- diamond cubic Si, substitutional Sb atom complexed with an interstitial Cl atom, total magnetic moment 0 μB for q = +2 and 1 μB for q = +1: HSE06 (remark: one charge is never the lowest (negative U); the pair isn't bound at some charges; such values missed their lab check) relaxation energy (charge +2, from the geometry of charge +1) 0.30 eV, Huang Rhys factor (charge +2, from the geometry of charge +1) 12, effective phonon energy (charge +2, along the +2/+1 configuration coordinate) 25 meV, effective phonon energy (charge +1, along the +2/+1 configuration coordinate) 16 meV, emission width at 0 K (hole capture at charge +1) 0.20 eV
- monoclinic HfO₂ (P2₁/c), N substitutional on O complexed with an interstitial H atom, O site type: 3 × Hf at mean 2.08 Å, spin polarization 0 μB at q = +2 and 1 μB at q = +1: r2SCAN (remark: one charge is never the lowest (negative U); from an extrapolated curve; such values missed their lab check) relaxation energy (charge +2, from the geometry of charge +1) 2.48 eV, relaxation energy (charge +1, from the geometry of charge +2) 3.76 eV
- sinoite (Si₂N₂O), O monovacancy, total magnetic moment 0 μB for q = +2 and 1 μB for q = +1: HSE06 (remark: one charge is never the lowest (negative U); such values missed their lab check) relaxation energy (charge +2, from the geometry of charge +1) 1.98 eV, Huang Rhys factor (charge +2, from the geometry of charge +1) 65, effective phonon energy (charge +2, along the +2/+1 configuration coordinate) 28 meV, relaxation energy (charge +1, from the geometry of charge +2) 2.31 eV, Huang Rhys factor (charge +1, from the geometry of charge +2) 63, effective phonon energy (charge +1, along the +2/+1 configuration coordinate) 34 meV
- alpha-quartz SiO₂, interstitial Li atom, total magnetic moment 0 μB for q = +1 and 1 μB for q = 0: DD-r2SCAN (remark: one charge is never the lowest (negative U); such values missed their lab check) relaxation energy (charge +1, from the geometry of charge 0) 3.32 eV, Huang Rhys factor (charge +1, from the geometry of charge 0) 88, effective phonon energy (charge +1, along the +1/0 configuration coordinate) 35 meV, effective phonon energy (charge 0, along the +1/0 configuration coordinate) 38 meV, emission width at 0 K (hole capture at charge 0) 0.85 eV
- cubic C (Fd3̄m), lattice vacancy, spin-polarized, total moment 2 μB at charge state 0 and 3 μB at charge state -1, not the lowest-energy structure but a metastable one at charge state 0: HISS (remark: such values missed their lab check) relaxation energy (charge 0, from the geometry of charge -1) 0.12 eV, Huang Rhys factor (charge 0, from the geometry of charge -1) 1.5, effective phonon energy (charge 0, along the 0/-1 configuration coordinate) 82 meV, relaxation energy (charge -1, from the geometry of charge 0) 0.11 eV, Huang Rhys factor (charge -1, from the geometry of charge 0) 1.4, effective phonon energy (charge -1, along the 0/-1 configuration coordinate) 78 meV
- zinc-blende SiGe (F-43m), B on Si's site next to a vacancy of Ge, an ordered alloy, net spin 1 μB at charge 0 and 0 μB at charge -1: HSE06 (remark: the same atoms are lower as another defect; the spin is unsure; such values missed their lab check) relaxation energy (charge 0, from the geometry of charge -1) 0.22 eV, Huang Rhys factor (charge 0, from the geometry of charge -1) 17, effective phonon energy (charge 0, along the 0/-1 configuration coordinate) 13 meV, relaxation energy (charge -1, from the geometry of charge 0) 0.31 eV, Huang Rhys factor (charge -1, from the geometry of charge 0) 21, effective phonon energy (charge -1, along the 0/-1 configuration coordinate) 15 meV
- 4H-SiC (P6₃mc), Pt substitutional on Si, hexagonal Si site, spin moment 3 μB in charge state -1 and 2 μB in charge state -2: r2SCAN (remark: such values missed their lab check) relaxation energy (charge -1, from the geometry of charge -2) 0.24 eV, Huang Rhys factor (charge -1, from the geometry of charge -2) 3.9, effective phonon energy (charge -1, along the -1/-2 configuration coordinate) 48 meV, relaxation energy (charge -2, from the geometry of charge -1) 0.24 eV, Huang Rhys factor (charge -2, from the geometry of charge -1) 3.8, effective phonon energy (charge -2, along the -1/-2 configuration coordinate) 48 meV
- wurtzite GaN (P63mc), Re on Ga's site, net spin 1 μB at charge +3 and 2 μB at charge +2: HISS (remark: such values missed their lab check) relaxation energy (charge +3, from the geometry of charge +2) 0.70 eV, Huang Rhys factor (charge +3, from the geometry of charge +2) 13, effective phonon energy (charge +3, along the +3/+2 configuration coordinate) 50 meV, relaxation energy (charge +2, from the geometry of charge +3) 0.71 eV, Huang Rhys factor (charge +2, from the geometry of charge +3) 13, effective phonon energy (charge +2, along the +3/+2 configuration coordinate) 51 meV
- β-Si3N4 (P63/m), Y on Si's site, net spin 2 μB at charge +1 and 1 μB at charge 0: HSE06 (remark: it has rearranged away from the named sites; such values missed their lab check) relaxation energy (charge +1, from the geometry of charge 0) 0.69 eV, Huang Rhys factor (charge +1, from the geometry of charge 0) 12, effective phonon energy (charge +1, along the +1/0 configuration coordinate) 48 meV, relaxation energy (charge 0, from the geometry of charge +1) 0.89 eV, Huang Rhys factor (charge 0, from the geometry of charge +1) 14, effective phonon energy (charge 0, along the +1/0 configuration coordinate) 55 meV
- diamond-cubic Ge (Fd-3m), Cu on Ge's site, net spin 1 μB at charge 0 and 2 μB at charge -1: DD-r2SCAN (remark: the spin is unsure; depends on the cell's size; such values missed their lab check) relaxation energy (charge 0, from the geometry of charge -1) 0.02 eV, Huang Rhys factor (charge 0, from the geometry of charge -1) 2.7, effective phonon energy (charge 0, along the 0/-1 configuration coordinate) 8 meV, relaxation energy (charge -1, from the geometry of charge 0) 0.03 eV, Huang Rhys factor (charge -1, from the geometry of charge 0) 3.5, effective phonon energy (charge -1, along the 0/-1 configuration coordinate) 8 meV
- monoclinic InGaZnO₄ (P2/m), Os substitutional on Ga, cation-ordered structure, total magnetic moment 2 μB for q = +1 and 3 μB for q = 0: r2SCAN (remark: a lower electronic state was found; one charge would lose its carrier to a band; from an extrapolated curve; such values missed their lab check) relaxation energy (charge 0, from the geometry of charge +1) 0.93 eV, Huang Rhys factor (charge 0, from the geometry of charge +1) 31
- sapphire (Al₂O₃), Hf substitutional on Al, total magnetic moment 1 μB for q = 0 and 0 μB for q = -1: r2SCAN (remark: such values missed their lab check) relaxation energy (charge 0, from the geometry of charge -1) 2.40 eV